Calculated properties

With r2SCAN molecular dynamics, we obtain for the recoil ejection of F from the surface of Si(100)-(2×1):Cl surface (one Cl per dimer atom) after substitution of F for Cl at 0.8 sites/nm² (kick along the outward normal to the F atom, which has 1 F-Si bond to the surface and lies 0.44 Å below the highest atom, 1.18 nm² cell at 0 K, one trajectory after a recoil of 6.88 eV) a F kinetic energy perpendicular to the surface at 6.75 fs of 5.20 eV, a F kinetic energy perpendicular to the surface at 14.91 fs of 3.26 eV, a F kinetic energy perpendicular to the surface at 25.34 fs of 1.87 eV, a F kinetic energy perpendicular to the surface at 36.36 fs of 1.23 eV and a F kinetic energy perpendicular to the surface at 52.53 fs of 0.83 eV.